According to DFT-PBEsol, Y-doped monoclinic ZrO₂ (P21/c) with Y on 6.25% of cation sites and charge-compensating vacancies on 1.56% of O sites (zero stress, one Zr₃₀Y₂O₆₃ special quasirandom structure (SQS)) has a mean static relative permittivity at constant strain of 20.2, a mean electronic dielectric constant of 5.19, a lowest principal low-frequency permittivity at constant strain, electronic plus ionic of 17.1, an intermediate principal static κ at fixed strain of 20.8 and a largest principal static ε_r at constant strain of 22.6. According to DFT (r2SCAN), polar o-HfO₂ with 3.12% of the cations replaced by Sr and 1.56% of the O sites left vacant as compensation ((111) film, -3% biaxial strain, one Hf₃₁SrO₆₃ SQS) (remark: not checked against measurements) has a mean static relative permittivity at constant strain of 20.6, an ε_zz^S (static, z along the film normal) of 23.1, a mean electronic dielectric constant of 4.68, a static relative permittivity ε_r along the long axis a at constant strain of 18.2, a κ along b (static, fixed strain) of 21.1 and an ε_33^S (static, polar axis c) of 22.6. At the DFT-PBEsol level, HfO₂ in the tetragonal P42/nmc structure with Ca replacing 3.12% of the cations, charge-balanced by vacancies on 1.56% of the O sites (film constrained in plane to the (111) net of the polar phase, biaxially strained by -1%, own lowest-energy orientation, alloy modeled by one Hf₃₁CaO₆₃ SQS) (remark: the same calculation in r2SCAN+rVV10 missed its lab check; the tetragonal cell is distorted, and is tetragonal only on average) shows a mean static relative permittivity at constant strain of 32.3, an out-of-plane static permittivity at fixed strain, fourfold axis about 55° from the film normal of 36.8, a lowest principal low-frequency permittivity at constant strain, electronic plus ionic of 22.7, an intermediate principal static κ at fixed strain of 32.3 and a largest principal static ε_r at constant strain of 41.9. At the r²SCAN+rVV10 level, ZrO₂ in the tetragonal P42/nmc structure with Mg replacing 3.12% of the cations, charge-balanced by vacancies on 1.56% of the O sites (film constrained in plane to the (001) net of the polar phase, biaxially strained by 0%, own lowest-energy orientation, alloy modeled by one Zr₃₁MgO₆₃ SQS) (remark: this method missed its lab check) shows a mean static relative permittivity at constant strain of 52.0, a static ε_zz at fixed strain, z along the film normal and the fourfold axis normal to z of 69.0, a lowest principal low-frequency permittivity at constant strain, electronic plus ionic of 18.7, an intermediate principal static κ at fixed strain of 65.3 and a largest principal static ε_r at constant strain of 72.0. At the hybrid DFT (HSE06) level, polar o-Hf₀.₅Zr₀.₅O₂ with 12.5% of the cations replaced by Sc and 3.12% of the O sites left vacant as compensation (zero stress, one Hf₁₄Zr₁₄Sc₄O₆₂ special quasirandom structure (SQS)) shows a mean static relative permittivity at constant strain of 25.4, a static relative permittivity ε_r along the long axis a at constant strain of 19.6, a κ along b (static, fixed strain) of 24.3 and an ε_33^S (static, polar axis c) of 32.3. According to DFT (LDA), polar orthorhombic (Pca21) HfO2 with uncompensated vacancies on 1.56% of the O sites ((111) film at 0% biaxial strain, Hf32O63 cell) (remark: not checked against measurements) has a mean static relative permittivity at constant strain of 21.2, an ε_zz^S (static, z along the film normal) of 21.3, a mean electronic dielectric constant of 5.36, a static relative permittivity ε_r along the long axis a at constant strain of 19.1, a κ along b (static, fixed strain) of 23.5 and an ε_33^S (static, polar axis c) of 20.9. At the DFT (LDA) level, Sc-doped monoclinic Hf₀.₇₅Zr₀.₂₅O₂ (P21/c) with Sc on 6.25% of cation sites and charge-compensating vacancies on 1.56% of O sites (zero stress, one Hf₂₃Zr₇Sc₂O₆₃ special quasirandom structure (SQS)) shows a mean static relative permittivity at constant strain of 17.6, a lowest principal low-frequency permittivity at constant strain, electronic plus ionic of 14.7, an intermediate principal static κ at fixed strain of 18.3 and a largest principal static ε_r at constant strain of 20.0. At the r²SCAN+rVV10 level, Al-doped monoclinic ZrO₂ (P21/c) with Al on 6.25% of cation sites and charge-compensating vacancies on 1.56% of O sites (film constrained in plane to the (111) net of the polar phase, biaxially strained by +3%, own lowest-energy orientation, alloy modeled by one Zr₃₀Al₂O₆₃ SQS) (remark: not checked against measurements) shows a mean static relative permittivity at constant strain of 21.1, a static permittivity normal to the film at fixed strain, with its long axis at about 55° to the film's normal, its twofold axis at about 55° to the film's normal and the normal within its obtuse angle of 20.1, a mean electronic dielectric constant of 4.88, a lowest principal low-frequency permittivity at constant strain, electronic plus ionic of 17.6, an intermediate principal static κ at fixed strain of 21.2 and a largest principal static ε_r at constant strain of 24.6.